DFT results

| Formula | Symmetry | System | Method | Remark | Surface energy [J m⁻²] |
|---|---|---|---|---|---|
| MgRh2Si (110) surface | Fm-3m | 10.5 Å film | LDA (VWN) | doubtful: it includes the strain energy of another functional's geometry | 1.67 |
| Y3Ni2AuIn3 | P-62m | (10-10) surface, 19.5 Å film | HISS | doubtful: it includes the strain energy of another functional's geometry | 1.41 |
| TiCu8 (110) surface | I4/mmm | 10.9 Å film | r²SCAN+D3(BJ)-ATM | - | 1.84 |
| Ag2Cu3In (010) surface | Cm | 6.1 Å film | LDA | doubtful: it includes the strain energy of another functional's geometry | 1.25 |
| SrPd2GaSn (100) surface | P4/nmm | 9.2 Å film | LDA | doubtful: it includes the strain energy of another functional's geometry | 1.10 |
| KLuO2 (11-20) surface | P6_3/mmc | 5.0 Å film | MACE-MPA-0 (machine-learned potential) | - | 1.15 |
| BaAgGaGe2 | I-4m2 | (100) surface, 4.6 Å film | r2SCAN | - | 0.71 |
| Ag2SnS2Te (100) surface | Cmc2_1 | 6.1 Å film | HSE06 | - | 0.15 |
| Ba3SrCa2 (110) surface | P4/mmm | 13.2 Å film | vdW-DF3-opt2 | doubtful: it includes the strain energy of another functional's geometry | 0.41 |
| KBS2 (10-11) surface | R-3c | 10.7 Å film | HSE12s | doubtful: it includes the strain energy of another functional's geometry | 0.16 |
| YGaSe2 | R-3m | (11-20) surface, 10.1 Å film | HSE06 | - | 0.66 |
| WNi2 (110) surface | Immm | 6.4 Å film | r2SCAN | - | 2.64 |
| NiAg8 | I4/mmm | (110) surface, 18.0 Å film | PBEsol | - | 1.10 |
| Nb2Ni (100) surface | I4/mcm | 12.3 Å film | HSE06 | doubtful: it includes the strain energy of another functional's geometry | 2.62 |
| BaZrP2 | R-3m | (11-20) surface, 9.8 Å film | HSE06 | doubtful: it includes the strain energy of another functional's geometry | 0.87 |
| Hf4ZrC2N3 (110) surface | C2/m | 9.1 Å film | PBEsol | - | 3.45 |